Simulation summary

a-SiO2 terminated by OH at an areal density of 4.1 nm⁻², band of the wag of CH2 bonded to two C (one mode per cell) at the reacting site after the step O-H* + O-Si(nPr)Cl2* → (O)2Si(nPr)Cl* + HCl (earlier: Si(nPr)Cl3 binds at O-H and loses Cl as HCl), 1.5 nm² supercell by PBEsol (remark: not checked against measurements; one small patch, and a learned potential made the glass; the product may have lower forms; rough, from few k-points) -> infrared intensity per cell, sum of the two in-plane polarizations 9.4 km/mol